{"compound": "gas-phase oxidative addition Rh(C2H4)Cp + Si2H6 → Rh(C2H4)(SiH3)2Cp", "method": "ωB97X-D3(BJ)", "internuclear distance R(Si–Si) of the broken bond in the product structure [angstrom]": 2.91, "residual Mayer bond order of the cleaved Si-Si bond in the product": 0.18, "r(Rh–Si) for the bond formed in the product [angstrom]": 2.31, "MBO of the newly formed Rh–Si bond in the product": 0.81, "Hirshfeld atomic charge q(Rh) in the product [e]": 0.27}